Calculated properties

At the PBEsol+DMFT level, K2PdS2 (Cmc21) shows a largest lasting moment of a d shell in the paramagnet of 0.000 μB and a largest instantaneous moment of a d shell of 0.789 μB.

At the PBEsol+DMFT level, the (001) surface of Ni5Pd2Co (No. 71) (15.0 Å thick) shows a largest lasting moment of a d shell in the paramagnet of 1.350 μB, a largest instantaneous moment of a d shell of 1.788 μB and a mass enhancement of the quasiparticles of 2.863.

At the PBEsol+DMFT level, a neutral missing F atom (site 1 of 3) in ZnMn3F8 (No. 21) (36-atom supercell) (remark: not the ground state) shows a largest lasting moment of a d shell in the paramagnet of 4.926 μB and a largest instantaneous moment of a d shell of 4.934 μB.

According to PBEsol+DMFT, a neutral missing Ge atom in Ta2Ti2GeSi (No. 99) (24-atom supercell) has a largest lasting moment of a d shell in the paramagnet of 0.258 μB and a largest instantaneous moment of a d shell of 1.662 μB.

According to PBEsol+DMFT, Cu4NiCo7 (No. 156) has a largest lasting moment of a d shell in the paramagnet of 0.766 μB and a largest instantaneous moment of a d shell of 1.607 μB.

According to PBEsol+DMFT, C on the S site (site 3 of 3) in PdTa2S6 (No. 12) (site fraction 1/18) has a largest lasting moment of a d shell in the paramagnet of 0.039 μB and a largest instantaneous moment of a d shell of 0.857 μB.

According to PBEsol+DMFT, Zn substituting for Fe in HfFeAl5 (P4/mmm) (1 in 4) has a largest lasting moment of a d shell in the paramagnet of 0.167 μB and a largest instantaneous moment of a d shell of 1.629 μB.

At the PBEsol+DMFT level, V3Ag2S6Te (No. 189) shows a largest lasting moment of a d shell in the paramagnet of 0.310 μB and a largest instantaneous moment of a d shell of 1.840 μB.

According to PBEsol+DMFT, a neutral missing Cr atom in Pt3Cr (No. 139) (32-atom supercell) has a largest lasting moment of a d shell in the paramagnet of 3.358 μB and a largest instantaneous moment of a d shell of 3.658 μB.

According to PBEsol+DMFT, Hf2CrN3 (Immm) has a largest lasting moment of a d shell in the paramagnet of 2.388 μB and a largest instantaneous moment of a d shell of 2.808 μB.

According to PBEsol+DMFT, Bi substituting for Ga (site 1 of 3) in FeGa (R-3m) (1 in 13) has a largest lasting moment of a d shell in the paramagnet of 2.087 μB and a largest instantaneous moment of a d shell of 2.462 μB.

According to PBEsol+DMFT, Sc on the Nb site in MAX-phase GaNb2C (site fraction 1/16) has a largest lasting moment of a d shell in the paramagnet of 0.098 μB and a largest instantaneous moment of a d shell of 1.694 μB.

At the PBEsol+DMFT level, Fe on the Si site in Ni2HfSi2 (No. 139) (site fraction 1/10) shows a largest lasting moment of a d shell in the paramagnet of 1.518 μB and a largest instantaneous moment of a d shell of 2.226 μB.

At the PBEsol+DMFT level, a slab model of the (10-10) surface of AlFe3 (~9 Å slab cut parallel to {10-10} of the hexagonal parent structure, with Ru occupying the outermost Fe sites) shows a largest lasting moment of a d shell in the paramagnet of 1.721 μB and a largest instantaneous moment of a d shell of 2.313 μB.

According to PBEsol+DMFT, the (11-20) surface of CrCsTe2 (No. 166) (8.3 Å thick) has a largest lasting moment of a d shell in the paramagnet of 3.645 μB and a largest instantaneous moment of a d shell of 3.826 μB.

According to PBEsol+DMFT, the (001) surface of RhNi4 (I4/mmm) (8.7 Å film) has a largest lasting moment of a d shell in the paramagnet of 0.809 μB, a largest instantaneous moment of a d shell of 1.264 μB and a mass enhancement of the quasiparticles of 5.898.

According to PBEsol+DMFT, RhNb (No. 51) has a largest lasting moment of a d shell in the paramagnet of 0.115 μB and a largest instantaneous moment of a d shell of 1.738 μB.

At the PBEsol+DMFT level, Sn substituting for Fe in FePt3 (P4/mmm) (1 in 8) shows a largest lasting moment of a d shell in the paramagnet of 2.943 μB and a largest instantaneous moment of a d shell of 3.074 μB.

According to PBEsol+DMFT, the (001) surface of Pt2Fe (No. 139) (22.6 Å thick) has a largest lasting moment of a d shell in the paramagnet of 2.704 μB and a largest instantaneous moment of a d shell of 2.906 μB.

According to PBEsol+DMFT, the (0001) surface of Rh2Pd3 (R-3m) (11.1 Å film) has a largest lasting moment of a d shell in the paramagnet of 0.443 μB, a largest instantaneous moment of a d shell of 1.394 μB and a mass enhancement of the quasiparticles of 1.422.

At the PBEsol+DMFT level, Pd on the Si site in D03 Mn3Si (site fraction 1/8) shows a largest lasting moment of a d shell in the paramagnet of 3.229 μB and a largest instantaneous moment of a d shell of 3.465 μB.

According to PBEsol+DMFT, FeCuSb2Te2 (Pmc21) (remark: not the ground state) has a largest lasting moment of a d shell in the paramagnet of 2.531 μB and a largest instantaneous moment of a d shell of 2.680 μB.

According to PBEsol+DMFT, the (100) surface of VTi2Si2 (No. 127) (6.4 Å thick) has a largest lasting moment of a d shell in the paramagnet of 1.334 μB, a largest instantaneous moment of a d shell of 2.313 μB and a mass enhancement of the quasiparticles of 1.732.

According to PBEsol+DMFT, ε-Ti2N has a largest lasting moment of a d shell in the paramagnet of 0.049 μB, a largest instantaneous moment of a d shell of 1.562 μB and a mass enhancement of the quasiparticles of 1.189.